We ran SevenNet-l3i5 (machine-learned potential) on a neutral Mg-site vacancy in sellaite (magnesium fluoride) (supercell of 24 atoms, under fluorine-rich conditions) and found that its defect formation energy is 1.67 eV.

When the (110) surface of rock-salt SnSe [Fm-3m] (10.5 Å film) is calculated with HSE06, the calculated band gap is 0.00 eV. In the lab, bulk SnSe (phase not stated) shows a band gap of 0.9 eV (indirect, bulk).